Simulation summary

According to r2SCAN+rVV10, an ultrathin sheet of rhombohedral GeBi<sub>2</sub>Te<sub>4</sub> (R-3m) (layer number N = 1) has a calculated smallest direct gap of 1.270 eV. When bulk GeBi2Te4 (R-3m) is measured, the band gap is 0.18 eV.
According to PBE, an ultrathin sheet of monoclinic BiSb<sub>5</sub>Se<sub>3</sub>Te<sub>6</sub> (Cm) (2 layers thick) has a calculated smallest direct gap of 0.523 eV.